Simulation summary

Crystal, Symmetry, Method, Remark, Calculated band gap [eV], experiment
Pr3Ta3N8, P21/c, HSE06, 4f levels left out, 0.42, -
cubic BiBaTlTeO6, "F-43m, no. 216", HSE06, -, 2.52, -
tetragonal TiGe7Si8S32, "P-4, no. 81", r2SCANh, -, 2.81, -
trigonal BiKSi2O4, "P-3m1, no. 164", r²SCAN, -, 0.00, -
tetragonal BiSrBaLiSe, "P4/nmm, no. 129", r²SCAN, without spin-orbit coupling, 0.38, -
trigonal Hf4Sc4Ge7Se21, "P3, no. 143", r2SCAN+D4, -, 0.36, -
rhombohedral Hf2GeTe2, "R-3m, no. 166", HSE06, -, 0.00, -
SiC, Cmc21, HSE06, -, 3.21, "SiC (6H, P63mc): band gap = 3.05 eV (298 K)"
trigonal Sc6Tl2Sb3Te6, "P-31m, no. 162", PBEsol, -, 0.00, -
RbZn3GaS5, C2/c, r2SCANh, -, 3.46, -
orthorhombic AlRuSb, "Cmce, no. 64", HSE06, -, 0.00, -
Al8V7O24(BO3)F, P1, HSE06, -, 2.30, -